Crystal, Symmetry, System, Method, Remark, Formation energy E_f [eV]
BaAuAl6, P4/mmm, "neutral Ba-on-Al antisite (5-fold site), 32-atom cell, from the pure elements", PET-OMAD-S (machine-learned potential), -, 1.19
tetragonal HfPd5In4 intermetallic, P4/mmm, "neutral In monovacancy (next to 6 In and 8 Pd), 40-atom cell, from the pure elements", PBEsol, -, 1.71
tetragonal HfZr4Ag intermetallic, P4/mmm, "neutral Hf monovacancy, 24-atom cell, from the pure elements", r2SCAN, -, 2.35
triclinic titanium niobium tantalum carbide (TiNb4TaC6), P1, "neutral Nb monovacancy (site 1 of 4), 36-atom cell, from the pure elements", r2SCAN, -, 4.87
trigonal barium iron tin oxide (Ba3FeSn2O9), P-3m1, "neutral Ba monovacancy (site 1 of 2), 30-atom cell, from the pure elements", vdW-DF-cx, doubtful: it includes the strain energy of another functional's geometry, 9.20
monoclinic La4BiAsSe2, P2/m, "neutral La monovacancy (next to 1 As, 2 Bi and 3 Se), 32-atom cell, from the pure elements", PET-MAD-S 1.6 (machine-learned potential), -, 2.77
tetragonal strontium nickel antimonide (SrNi2Sb2), P4/nmm, "neutral Sr monovacancy, 30-atom cell, from the pure elements", HSE06, doubtful: it includes the strain energy of another functional's geometry, 3.57
monoclinic Ge2Sb4SeTe7, Pm, "neutral Te monovacancy (site 6 of 7), 28-atom cell, from the pure elements", r2SCAN, doubtful: it includes the strain energy of another functional's geometry, 1.40
trigonal titanium sulfide (Ti2S3), P-31c, "neutral Ti monovacancy (site 1 of 3), 40-atom cell, Ti-rich", LDA, doubtful: it includes the strain energy of another functional's geometry, 3.90
monoclinic In2Ga3P3S3, Pm, "neutral P monovacancy (next to 4 Ga), 33-atom cell, from the pure elements", PET-OMat-S (machine-learned potential), -, 3.07
cubic scandium zirconium sulfide (Sc6ZrS8), Fm-3m, "neutral S monovacancy (5-fold site), 30-atom cell, from the pure elements", PET-OMAD-S (machine-learned potential), -, 4.13
monoclinic Sc3HfAl8 intermetallic, Cm, "neutral Al monovacancy (site 2 of 4), 36-atom cell, from the pure elements", PET-OMAD-S (machine-learned potential), -, 1.72
Y2InAlN4, Pm, "neutral N vacancy (site 4 of 4), 32-atom cell, from the pure elements", r2SCAN, -, 2.35
tetragonal Pt5AgZn4 intermetallic, P4/mmm, "neutral Ag on the Pt site (site 3 of 3), 40-atom cell, from the pure elements", r2SCAN, -, 0.35
monoclinic ZrSe2Br2, C2/m, "neutral interstitial Se, 30-atom cell, from the pure elements", r2SCAN+D3(BJ)-ATM, -, 1.05
tetragonal CaMg4Au2 intermetallic, P42/mnm, "neutral Mg on the Au site, 28-atom cell, from the pure elements", r2SCAN, -, 2.25
trigonal Co2NiCu intermetallic, P3m1, "neutral Cu monovacancy, 36-atom cell, from the pure elements", r2SCAN, -, 1.28
ZrNi12, I4/mmm, "neutral Ni vacancy (12-fold site), 26-atom cell, Zr-rich", HSE06, doubtful: it includes the strain energy of another functional's geometry, 1.13
MnSbTe, -, "neutral Sb monovacancy in a sheet, 36-atom cell, from the pure elements", r2SCAN, -, 0.04
tetragonal La2Zr2O5Te2, I4/mmm, "neutral O monovacancy (2-fold site), 33-atom cell, from the pure elements", HSE06, doubtful: it includes the strain energy of another functional's geometry, 6.69
tetragonal scandium titanium arsenide (Sc4TiAs5), I4/m, "neutral As monovacancy (next to 4 Sc and 2 Ti), 40-atom cell, from the pure elements", r2SCAN+rVV10, -, 3.34
monoclinic Ca3Pd8Au intermetallic, Cm, "neutral Pd monovacancy (site 1 of 4), 36-atom cell, from the pure elements", MS-PBEl, doubtful: it includes the strain energy of another functional's geometry, 1.33
tetragonal indium gallium arsenide (In3GaAs4), P-4m2, "neutral interstitial As, 32-atom cell, from the pure elements", PBEsol, -, 2.42
tetragonal Ca2MgAu intermetallic, P4/mmm, "neutral Ca on the Mg site, 32-atom cell, from the pure elements", HSE06, doubtful: it includes the strain energy of another functional's geometry, 0.42